Computed values

r2SCAN+rVV10 predicts that the reaction La-O + HBr → La-Br + H-O of one molecule with one La-O bond in La2Si2O7 in non-crystalline form (at one 2.41 Å bond picked for a low transition state, with the attacked La bonded to 7 O, and the leaving O to 1 Si and 2 La at angles of 97° and 121° to the bond, before the molecule comes) (remark: a learned potential made the glass) has a net Bader charge of the lanthanum atom under attack of 2.23 e and an atoms-in-molecules (AIM) net charge of the leaving oxygen of -1.55 e.